Within DFT (PBEsol), yttrium niobium oxide (YNbO4) (space group P2/c) (-1% biaxial strain in the (010) plane) is found to have a calculated electronic band gap of 3.37 eV. Experiment gives unstrained YNbO4 (C2/c) an optical gap of 4.4 eV (luminescence excitation spectrum).
L12 TaCo3 (-3% biaxial strain in the (111) plane) was studied in CHGNet 0.3.0 (machine-learned potential), where its energy relative to the unstrained structure equals 26.28 meV atom⁻¹ and its mean in-plane stress σ_∥ (positive = tensile) equals -12.13 GPa.
ordered AgAsSe1.75S0.25 (space group R3m) was studied in DFT (PBEsol), where its formation enthalpy equals -0.09 eV atom⁻¹.
lutetium nickel boride (Lu3Ni11B4) (space group P6/mmm) was studied in DFT (PBE), where its calculated gap between occupied and unoccupied bands at the sampled k-points (may overestimate the band gap, reported as 0 below 0.1 eV) equals 0.00 eV.